Simulation summary

Crystal	System	Theory	Remark	Reaction energy (electronic) [eV]	Reaction Gibbs energy at 200 °C with all gaseous species at partial pressures of 1 bar [eV]	Reaction Gibbs energy at 300 °C with all gaseous species at partial pressures of 1 bar [eV]	Reaction Gibbs energy at 400 °C with all gaseous species at partial pressures of 1 bar [eV]
the reaction Rh(hfac)(CO)2(g) → Rh(s) + 15/4 C(s) + 5/4 CF4(g) + 2 CO2(g) + HF(g)	hfac: hexafluoroacetylacetonate	RPBE//rev-vdW-DF2	this method missed its lab check, putting depositions too far uphill	-2.98	-5.03	-5.43	-5.82